First-principles data

According to PBEsol, the (101) Br1 Cl2 Cs1 Pb1 surface (space group P4/mbm, tetragonal) (9.4 Å thick film) has an ionization potential of 5.84 eV.

At the PBEsol level, the (100) B1 Ge1 Na1 O4 surface (space group I-4, tetragonal) (12.1 Å thick film) shows an ionization potential of 6.48 eV.

At the r2SCAN level, the (100) ordered Cd0.6Hg0.4Se0.2Te0.8 surface (space group Imm2, orthorhombic) (6.8 Å thick film) shows an ionization potential of 5.31 eV.

At the r2SCAN level, the (11-20) Ba1 Cd1 O1 S1 surface (space group P63mc, hexagonal) (10.4 Å thick film) shows an ionization potential of 4.74 eV.

According to r²SCAN+D3(BJ), a 2D form of Bi3 S4 Sb3 Te5 (space group P1, triclinic) (1-layer) (remark: doubtful) has an ionization potential of 5.33 eV.

According to LDA, a (110)-oriented slab of Cd2 Se3 Zn1 (t_film ≈ 8 Å, surface ∥ parent {21-30}_hex) has an ionization potential of 6.04 eV.

According to mBEEF, the (100) surface of BaMgY2O5 (space group Immm) (7.5 Å film) has an ionization potential of 4.39 eV.

At the PBEsol level, the (010) Ba1 Mg2 S3 surface (space group Immm, orthorhombic) (7.7 Å thick film) shows an ionization potential of 4.44 eV.